compound & symmetry & theory & electron effective mass [m0] \\
\hline
CaAg2GaF8 & P2/m & r²SCAN & 13.00 \\